First-principles data

According to r2SCAN+rVV10, AsSeCl [P3m1, no. 156] has an ab-plane hole mass of 1.0 m_0 and a c-axis hole effective mass of 0.84 m_0.

According to r2SCAN+rVV10, Rb7O2I3 [Cmmm] has a Rb–O nearest-neighbor distance of 2.62 angstrom and a Rb–I nearest-neighbor distance of 3.74 angstrom.

According to r2SCAN+rVV10, Ba$_3$CeScS$_6$ [R$\bar{3}$c, no. 167] has an average Ba Bader charge of 1.49 e, an average Ce Bader charge of 1.83 e, an average Sc Bader charge of 1.85 e and an average S Bader charge of -1.36 e.

According to r²SCAN, SrPdSn$_2$Ge [I4mm, no. 107] has an intensity reflection coefficient at 450 nm of 60 %, an intensity reflection coefficient at 550 nm of 57 %, an intensity reflection coefficient at 633 nm of 54 % and an intensity reflection coefficient at 650 nm of 54 %.

According to r2SCAN+rVV10, Ce4N2Te3 [Pnma] has an opposite-spin valence band edge below the VBM of 0.75 eV and a CBM offset between the two spin channels of 0.12 eV.

At the HSE level, La$_4$NTeSe$_2$ [Cmcm, no. 63] shows a calculated band-gap energy of 0.00 eV.

At the r2SCAN+rVV10 level, Ge(IO3)4 [P-1] shows an intralayer electron effective mass of 1.7 m_0, a conduction-band density-of-states effective mass of 2.0 m_0, an effective density of states in the conduction band at 300 K of 7.1e+19 per cm³, an energy separation to the next conduction band of 0.50 eV, a hole effective mass of 1.8 m_0 and an in-plane effective mass of holes of 2.2 m_0.

According to r²SCAN, GdY3(PO4)4 [Cm] has a magnetic moment per atom of 0.29 μB/atom.

According to r²SCAN, Ti$_2$Pd$_5$Cu [I4/mmm, no. 139] has an imaginary part of the dielectric constant due to interband transitions at 3 eV of 21 and an imaginary part of the dielectric constant due to interband transitions at 5 eV of 6.0.

According to r²SCAN, La2PtCu3Ge4 [P-4m2] has an average volume per atom of 18.5 Å³/atom.

At the r²SCAN level, Rh$_3$PdGe$_4$ [Pm, no. 6] shows an average Rh Bader charge of -0.43 e, an average Pd Bader charge of -0.36 e and an average Ge Bader charge of 0.41 e.

According to r²SCAN, ScTiPt$_2$ [Pmma, no. 51] has a Ti–Pt nearest-neighbor distance of 2.71 angstrom and a Sc–Pt nearest-neighbor distance of 2.80 angstrom.